Compound; System; Theory; Remark; Result
rhombohedral HfO2 (111) slab model (space group R3, No. 146, 8 cation layers, no substrate); indexed on a 5.1 × 5.1 × 5.1 Å cell, bare, faces named by its polarization as cut; one-shot HSE06 on r²SCAN+rVV10 orbitals and geometries; "not checked against measurements; the film left that phase as it relaxed, and what it became depends on the search; the k-mesh can miss a band edge"; "IP of the P+ surface 4.34 eV; ionisation energy at the polarisation's negative face 8.03 eV; χ (P⁺ surface) 1.71 eV; electron affinity χ of the negatively poled surface 5.40 eV; calculated Eg (counting any surface states) 2.63 eV"
t-ZrO2 (101) slab in vacuum (P42/nmc, 2 cation layers); indexed on a 3.6 × 3.6 × 5.2 Å cell, with 4 H2O taken up on each face per 45 Å² cell; one-shot HSE06 on r²SCAN+rVV10 orbitals and geometries; "not checked against measurements; sensitive to the arrangement of H; the k-mesh can miss a band edge"; "average ionization potential of the two surfaces 6.80 eV; Eea averaged over the two sides 0.94 eV; calculated Eg (counting any surface states) 5.87 eV"
vacuum-separated Hf0.5Zr0.5O2 (001) slab containing 2 cation planes and constructed from the non-centrosymmetric orthorhombic structure (space group Pca2_1); polar axis c, Hf and Zr in alternate planes, 1×2 cell, with 1 × (O²⁻ added on the positive face and O²⁻ taken off on the negative face) per 53 Å² cell, faces named by its polarization as cut; HSE06 on r²SCAN+rVV10 geometries; "not checked against measurements; the film left that phase as it relaxed, and what it became depends on the search; the k-mesh can miss a band edge"; "IP of the P+ surface 9.07 eV; ionisation energy at the polarisation's negative face 9.07 eV; χ (P⁺ surface) 3.64 eV; electron affinity χ of the negatively poled surface 3.64 eV; calculated Eg (counting any surface states) 5.43 eV"